Simulation summary

Q: What does transition-state theory on HSE06-D3(BJ)//r²SCAN+rVV10 give for the reaction O-Hf(OiPr)3* → O-Hf(OH)(OiPr)2* + MeCH=CH2 (alkene elimination; following O-H* + Hf(OiPr)4 → O-Hf(OiPr)3* + iPrOH; the grafted Hf is bonded to one O and one OH of the surface) on OH-terminated α-cristobalite SiO2(101) with 4.9 OH nm⁻² as single silanols (in-plane supercell area of 1.63 nm²) (remark: not checked against measurements)?
A: The log10 of the barrier-crossing rate constant (k in s⁻¹) at 100 °C is -9.8, the log10 of the barrier-crossing rate constant (k in s⁻¹) at 200 °C is -5.1, the log10 of the barrier-crossing rate constant (k in s⁻¹) at 300 °C is -2.0 and the log10 of the barrier-crossing rate constant (k in s⁻¹) at 400 °C is 0.2.